FeNiB<sub>2</sub>(010) surface [Pmn2<sub>1</sub>], 15.6 Å slab
functional: r2SCAN meta-GGA
remark: doubtful
surface energy: 2.64 J/m2

AuCuSn2 [P-3m1], (11-20) surface, 4.2 Å film
functional: PET-MAD-S 1.6 (machine-learned potential)
surface energy: 0.76 J/m2

titanium(001) surface [Fm-3m], 6.1 Å slab
functional: revPBE
surface energy: 1.54 J/m2
experiment: Ti (P63/mmc): mean surface energy 1.7 J/m²

In<sub>3</sub>GaAlAs<sub>5</sub>(11-20) surface [R3m], 8.4 Å slab
functional: TPSS
remark: doubtful: it includes the strain energy of another functional's geometry
surface energy: 0.45 J/m2

Zr<sub>2</sub>Pt<sub>2</sub>GeSi(11-20) surface [R3m], 8.7 Å slab
functional: PET-OMat-S+D3(BJ) (machine-learned potential)
surface energy: 2.32 J/m2

Fe3Pd [Cmmm], (010) surface, 6.3 Å film
functional: WC
remark: doubtful: it includes the strain energy of another functional's geometry
surface energy: 2.33 J/m2

CoFe(11-20) surface [P-6m2], 6.1 Å slab
functional: DFT-LDA
remark: doubtful: it includes the strain energy of another functional's geometry
surface energy: 4.03 J/m2

Co<sub>2</sub>ZrSi<sub>2</sub>(100) surface [I4/mmm], 3.7 Å slab
functional: PET-OMat-S (machine-learned potential)
surface energy: 2.27 J/m2

Fe2CoNi [Cmcm], (001) surface, 8.2 Å film
functional: DFT (PBE)
surface energy: 2.02 J/m2

CoPd<sub>3</sub>Ni<sub>2</sub>(100) surface [C2/m], 6.4 Å slab
functional: PET-OMat-S (machine-learned potential)
surface energy: 1.41 J/m2

Ge2STe [Cm], (010) surface, 9.9 Å film
functional: PET-OMat-S (machine-learned potential)
surface energy: 0.29 J/m2

Nb<sub>3</sub>V<sub>2</sub>N<sub>5</sub>(010) surface [Amm2], 14.3 Å slab
functional: DFT (PBE)
remark: doubtful: it includes the strain energy of another functional's geometry
surface energy: 3.00 J/m2

Ta2W2Mo [Fmm2], (010) surface, 6.8 Å film
functional: EAM (force field)
surface energy: 2.24 J/m2

TiCrC<sub>2</sub>(11-20) surface [R-3m], 5.9 Å slab
functional: SevenNet-l3i5 (machine-learned potential)
surface energy: 2.49 J/m2

Ni<sub>2</sub>Cu<sub>3</sub>(100) surface [C2/m], 10.8 Å slab
functional: SevenNet-l3i5 (machine-learned potential)
surface energy: 1.86 J/m2

TiCrP [P-62m], (10-10) surface, 11.1 Å film
functional: DFT (PBE)
remark: doubtful
surface energy: 2.51 J/m2

MgPb(001) surface [C2/m], 5.4 Å slab
functional: DFT (PBE)
surface energy: 0.36 J/m2

CuPt-ordered Ga2PAs [R3m], (11-20) surface, 6.0 Å film
functional: DFT-LDA
remark: doubtful: it includes the strain energy of another functional's geometry
surface energy: 0.98 J/m2

Cu3Au-type TiZn<sub>3</sub>(111) surface, 11.1 Å slab
functional: PET-MAD-S 1.6 (machine-learned potential)
surface energy: 1.62 J/m2

PtNi<sub>3</sub>Al<sub>4</sub>(110) surface [P4/mmm], 8.2 Å slab
functional: DFT (PBEsol)
surface energy: 1.62 J/m2

2H-silver(0001) surface, 9.6 Å slab
functional: PET-MAD-S 1.6 (machine-learned potential)
surface energy: 0.90 J/m2
experiment: Ag (Fm-3m): mean surface energy 1.14 J/m² (crystal-vapor)

FeB-type titanium monosilicide(001) surface, 7.5 Å slab
functional: PBE+D2
remark: doubtful: it includes the strain energy of another functional's geometry
surface energy: 2.84 J/m2

AgCu2Sn [Pmn21], (100) surface, 8.9 Å film
functional: PET-OMAD-S (machine-learned potential)
surface energy: 0.91 J/m2

face-centered cubic palladium(111) surface, 11.2 Å slab
functional: PET-OMat-S (machine-learned potential)
surface energy: 1.27 J/m2
experiment: Pd (fcc, Fm-3m): mean surface energy 2.1 J/m²